First-principles data

Crystal  Space group  System  Theory  Remark  Work function Φ [eV]  measured
Li₃Mo₂AlO₆  C2/m, No. 12  (100) surface plane, 13.5 Å film  DFT-PBE  -  3.99  -
NbWO₄  -  (100) film, about 10 Å thick ({110} on the underlying tetragonal axes), with Se for the outermost O  DFT-PBEsol  -  4.55  -
PbGe5  C2/m  (001) surface, 9.8 Å film  RPBE+D3  -  4.46  -
LiGeSi  R3m, No. 160  (112̄0) surface plane, 7.7 Å film  RPBE+D3  -  3.25  -
L12 Fe₃Ni  -  (111) surface plane, 8.0 Å film  DFT-PBEsol  -  5.12  -
NiZn  -  (110) film, about 8 Å thick, with Hg for the outermost Zn  DFT-PBEsol  -  4.66  -
ZrSiC₂  R3m, No. 160  (112̄0) surface plane, 5.0 Å film  DFT-PBEsol  -  3.30  -
ordered PtGe₀.₅Si₀.₅  Pmma, No. 51  (100) surface plane, 5.0 Å film  revPBE  -  4.62  -
ZrSnS₂Se₂  -  sheet  DFT-PBEsol  doubtful  5.86  -
Sn₂GeTe₅Se  -  sheet  DFT-r2SCAN  doubtful  5.37  -
Nb₂CS₂  -  Ta substitutional on Nb (Ta_Nb) in a sheet, 1 in 14  DFT (LDA)  -  5.72  -
Cu  Fm-3m  (111) surface, 22.7 Å film  PBEsol+D3(BJ)  -  4.93  work function = 4.94 eV (fcc, single crystal, (111) face, photoemission)
Ge3Si3P4As2  -  Se substituting for As (next to 2 Ge and 1 Si) in a sheet, 1 in 6  DFT-PBEsol  doubtful  3.91  -
AuAg₃  P6₃/mmc, No. 194  (0001) surface plane, 9.4 Å film  DFT-PBEsol  -  4.61  -
L21 NbRu₂Al  -  (110) surface plane, 6.5 Å film  optB88-vdW  -  4.86  -
α-Ta₂C  -  (112̄0) surface plane, 6.2 Å film  DFT-PBE  -  3.66  -
PdNiGe₂  -  (100) film, about 9 Å thick (on the ordered crystal's own axes), with Ir for the outermost Ni  DFT-PBE  -  4.60  -
ZrCuSi₂  P4/nmm, No. 129  (100) surface plane, 5.5 Å film  AM05  -  4.00  -
SrZn₂Ag  P4/mmm, No. 123  (110) surface plane, 12.1 Å film  PBE+D3  -  2.94  -
CoSi₂  -  (111) film, about 9 Å thick, with Ta for the outermost Si  DFT-PBEsol  -  3.77  -
MnNiTe₂  R3̄m, No. 166  (112̄0) surface plane, 7.6 Å film  DFT-PBEsol  -  4.59  -
VOCl  -  Se substitutional on Cl (Se_Cl) in a sheet, 25% Se  DFT-r2SCAN  doubtful  5.64  -
HfSeTe  P3m1, No. 156  sheet, 3 layers  DFT-PBE  doubtful  4.90  -
NbFeSb  F-43m  (110) surface, 8.4 Å film  DFT-PBE  doubtful  4.14  -